Computed values

gaseous IrO(acac)(cod), acac: acetylacetonate, cod: 1,5-cyclooctadiene | ωB97M-V//ωB97X-D3(BJ) (remark: strong spin-orbit coupling is left out) | relative energy of the singlet (triplet taken as zero): 43.0 kJ mol⁻¹